Q: What does DFT-r2SCAN give for V2Re3B3 (I4cm)?
A: The crystallographic density D_x is 13.39 g/cm^3, the signed distance to the hull of all other phases (positive above) is 107 meV per atom, the cohesive energy per atom is 6.78 eV/atom and the electronic DOS g(E_F) is 0.55 per eV per atom.

Task: estimate the DFT-PBE result for CoV2O6 (C2/m).
Answer: calculated energy gap 0.28 eV

Task: estimate the r2SCAN+rVV10 result for PdK3P2I (P21/m).
Answer: net magnetic moment μ 0.00 μ_B/atom

Task: estimate the r2SCAN+rVV10 result for TiRbCl3 (P63/mmc).
Answer: largest site-resolved magnetic moment 1.34 μB and saturation magnetisation μ_0M_s 0.00 T